r²SCAN predicts that Pd5PtCu4 [P2/m] (remark: doubtful: it includes the strain energy of another functional's geometry) has an excess enthalpy over a mechanical mixture of R-3m Pt3Cu2 and R-3m Pd3Cu2 of -1.694 meV atom⁻¹. r²SCAN gives PdPt5Cu4 [P2/m, no. 10] (remark: doubtful: it includes the strain energy of another functional's geometry) an excess enthalpy over a mechanical mixture of R-3m Pt3Cu2 and R-3m Pd3Cu2 of -19.67 meV atom⁻¹.